Simulation summary

Within r2SCAN+rVV10, Sr₂LaH₇ [Immm, orthorhombic] is found to have a conduction-band density of states effective mass of 2.60 m0, a smallest principal value of the conduction-band effective mass tensor of 0.59 m0, an electron effective mass in the heaviest direction of 4.31 m0, an energy separation to the next conduction band at the CBM of 1.89 eV, a density of states effective mass of holes m_dh of 0.57 m0 and a lowest hole effective mass in any crystal direction of 0.42 m0.

GeIBr [Pmmn, orthorhombic] was studied in r2SCAN, where its conduction-band density of states effective mass equals 2.59 m0, its smallest principal value of the conduction-band effective mass tensor equals 0.07 m0, its electron effective mass in the heaviest direction equals 10.86 m0, its energy separation to the next conduction band at the CBM equals 0.00 eV, its density of states effective mass of holes m_dh equals 1.36 m0 and its lowest hole effective mass in any crystal direction equals 0.20 m0.

Within r2SCAN+rVV10, Cs2BiCuBr6 [Fm-3m] is found to have a conduction-band density of states effective mass of 0.75 m0, a smallest principal value of the conduction-band effective mass tensor of 0.29 m0, an electron effective mass in the heaviest direction of 0.29 m0, an energy separation to the next conduction band at the CBM of 2.39 eV, a density of states effective mass of holes m_dh of 1.35 m0 and a lowest hole effective mass in any crystal direction of 0.48 m0.

gamma-silver sulfide iodide was studied in r2SCAN+rVV10, where its conduction-band density of states effective mass equals 0.20 m0, its smallest principal value of the conduction-band effective mass tensor equals 0.21 m0, its electron effective mass in the heaviest direction equals 0.21 m0, its energy separation to the next conduction band at the CBM equals 1.76 eV, its density of states effective mass of holes m_dh equals 5.08 m0 and its lowest hole effective mass in any crystal direction equals 1.25 m0.